reaction of WCl4I with HI to form WCl3I2 and HCl in the gas phase; CCSD(T)//ωB97X-D3(BJ) (remark: the same calculation in ωB97M-V missed its lab check on activation energies; strong spin-orbit coupling is left out; its basis overbinds saddles with such heavy atoms, so the barrier is probably too low); Δ‡H at 298 K (doublet PES, referenced to separated reactants) 11.6 kJ mol⁻¹
gas-phase oxidative insertion of Rh(Me-amd)(CO)2 into H2S to form RhH(Me-amd)(SH)(CO)2, Me-amd: N,N'-dimethylacetamidinate; ωB97M-V//ωB97X-D3(BJ) (remark: this method missed its lab check on activation energies); H(TS) − H(separated reactants) at 298 K on the singlet (S = 0) surface 72.2 kJ mol⁻¹